With DFT (r2SCAN), we obtain for oxygen vacancy near the a-Al₂O₃/a-InGa₃Zn₂O₈ interface (z = 3.9 Å into a-InGa₃Zn₂O₈ (z = 0 at interface 2), bonding neighbors: 2 Ga, 1 Zn) (remark: one site in one model; one charge is only metastable; the glass itself may hold the carrier; a lower structure may be missing; the same calculation in HSE06 missed its lab check) a trap energy E_T − E_V for the +2/+1 transition, with respect to the a-InGa₃Zn₂O₈ valence band of 2.20 eV.